First-principles data

Q: What does r2SCAN-D4//ωB97X-D3(BJ) give for the gas-phase ion-pair formation e⁻ + Ga(OAc) → Ga⁺ + OAc⁻ + e⁻ (remark: not checked against measurements)?
A: The thermodynamic threshold (T = 0 K) is 7.72 eV.

Q: What does B2GP-PLYP-D3(BJ)//ωB97X-D3(BJ) give for the gas-phase ion-pair formation e⁻ + BH2(NMe2) → BH2⁺ + NMe2⁻ + e⁻ (remark: not checked against measurements)?
A: The thermodynamic threshold (T = 0 K) is 13.35 eV.

Q: What does B2GP-PLYP-D3(BJ)//ωB97X-D3(BJ) give for the gas-phase dissociative ionization e⁻ + GaBr3(NCMe) → GaBr3⁺ + MeCN + 2 e⁻ (NCMe: acetonitrile) (remark: not checked against measurements)?
A: The thermodynamic threshold (T = 0 K) is 11.23 eV.

Q: What does PBE0-D3(BJ)//ωB97X-D3(BJ) give for the AsHCl + Cl⁺ + 2e⁻ channel in the electron ionization of gas-phase AsHCl2 (remark: not checked against measurements)?
A: The thermodynamic threshold (T = 0 K) is 16.14 eV.

Q: What does PBE0-D3(BJ)//ωB97X-D3(BJ) give for the gas-phase dissociative ionization e⁻ + BCl(OtBu) → BCl + OtBu⁺ (rearranged) + 2 e⁻ (remark: not checked against measurements)?
A: The thermodynamic threshold (T = 0 K) is 10.30 eV.

Q: What does PBE0-D3(BJ)//ωB97X-D3(BJ) give for the gas-phase dissociative ionization e⁻ + GeH(NMe2) → Ge(NMe2)⁺ + H + 2 e⁻ (remark: not checked against measurements)?
A: The thermodynamic threshold (T = 0 K) is 9.33 eV.

Q: What does PBE0-D3(BJ)//ωB97X-D3(BJ) give for the gas-phase dissociative ionization e⁻ + SbH2(vinyl) → SbH(vinyl) + H⁺ + 2 e⁻ (remark: not checked against measurements)?
A: The thermodynamic threshold (T = 0 K) is 16.26 eV.

Q: What does CCSD(T)//ωB97X-D3(BJ) give for the gas-phase ion-pair dissociation e⁻ + InH(OH)2 → In(OH)2⁺ + H⁻ + e⁻ (remark: not checked against measurements)?
A: The thermodynamic threshold (T = 0 K) is 9.92 eV.

Task: estimate the B2GP-PLYP-D3(BJ)//ωB97X-D3(BJ) result for Cl atom elimination from Si(SiCl3)Cl upon gas-phase electron capture to leave the Si(SiCl3)⁻ anion (remark: not checked against measurements).
Answer: thermodynamic threshold (T = 0 K) 1.77 eV

Task: estimate the CCSD(T)//ωB97X-D3(BJ) result for the gas-phase electron-impact dissociative ionization e + AlH(AsH3) → AlH⁺ + AsH3 + 2e (remark: not checked against measurements; the neutral has a lower form).
Answer: thermodynamic threshold (T = 0 K) 8.43 eV

Task: estimate the CCSD(T)//ωB97X-D3(BJ) result for the EI fragmentation ScI + e⁻ → I⁺ + Sc + 2e⁻ in the gas phase (remark: not checked against measurements; includes a large, rough spin-orbit shift; a ground state's spin is unsure).
Answer: thermodynamic threshold (T = 0 K) 13.11 eV

Task: estimate the r2SCAN-D4//ωB97X-D3(BJ) result for the gas-phase ion-pair formation e⁻ + SiMe3(NEtMe) → SiMe2(NEtMe)⁺ + CH3⁻ + e⁻ (remark: not checked against measurements).
Answer: thermodynamic threshold (T = 0 K) 9.11 eV

Q: What does r2SCAN-D4//ωB97X-D3(BJ) give for dissociative electron attachment to gas-phase SrH yielding H⁻ and Sr (remark: not checked against measurements)?
A: The thermodynamic threshold (T = 0 K) is 1.33 eV.

Q: What does B2GP-PLYP-D3(BJ)//ωB97X-D3(BJ) give for the gas-phase EI fragmentation ReO3Br + e⁻ → [ReO2Br]⁺ + O + 2e⁻ (remark: not checked against measurements)?
A: The thermodynamic threshold (T = 0 K) is 15.68 eV.

Task: estimate the ωB97M-V//ωB97X-D3(BJ) result for AlCl2⁻ formation through loss of neutral SiH3O in DEA to gaseous AlCl2(OSiH3) (remark: not checked against measurements).
Answer: thermodynamic threshold (T = 0 K) 3.28 eV

Task: estimate the CCSD(T)//ωB97X-D3(BJ) result for the C(OH) + O⁺ + 2e⁻ channel in the electron ionization of gas-phase HOCO (parent molecule: hydroxyformyl radical) (remark: not checked against measurements).
Answer: thermodynamic threshold (T = 0 K) 20.01 eV